Simulation summary

A neutral vacancy on the Al sublattice (site 5 of 6) in trigonal GaAl₃As₄ in P3m1 (64 atoms per supercell) was studied in DFT-r2SCAN (remark: doubtful: the moment doesn't fit the electron count, so bands are partly filled on this k-mesh), where its computed widest gap near the Fermi level equals 0.980 eV and its computed gap between filled and empty levels equals 0.000 eV. In the lab, undoped Ga0.25Al0.75As (alloy, F-43m) shows a band gap of 2.0 eV (300 K, indirect, Schottky barrier photoresponse).
rhombohedral barium hafnium sulfide (BaHfS₃) in R3̄c was studied in DFT-r2SCAN, where its computed widest gap near the Fermi level equals 1.513 eV and its computed gap between filled and empty levels equals 1.513 eV.
Within r2SCAN+rVV10, a neutral vacancy on the S sublattice (site 2 of 6) in monoclinic Mg₃Cd₂HgS₆ in Cm (36 atoms per supercell) is found to have a computed widest gap near the Fermi level of 2.423 eV and a computed gap between filled and empty levels of 2.423 eV.
Within r2SCAN+rVV10, a neutral Cs vacancy in CsGaSe2 in C2 (32-atom cell) is found to have a computed widest gap near the Fermi level of 2.847 eV and a computed gap between filled and empty levels of 0.000 eV.
A neutral Cu-on-As antisite in Rb2KCu3As2 in R-3m (32-atom cell) was studied in DFT-HSE06, where its computed widest gap near the Fermi level equals 1.138 eV and its computed gap between filled and empty levels equals 1.138 eV.
Substitutional In on the Tl site in rhombohedral SrTl₂O₂ in R3̄m (1 of 14 replaced) was studied in HSE06+D3(BJ), where its computed widest gap near the Fermi level equals 1.713 eV and its computed gap between filled and empty levels equals 1.713 eV.
Substitutional Bi on the Sb site (site 4 of 6) in monoclinic In₅GaSb₆ in Cm (1 of 18 replaced) was studied in revPBE0, where its computed widest gap near the Fermi level equals 0.604 eV and its computed gap between filled and empty levels equals 0.604 eV.
Within DFT (LDA), La2Hf3O9 in I23 is found to have a computed widest gap near the Fermi level of 2.846 eV and a computed gap between filled and empty levels of 2.846 eV.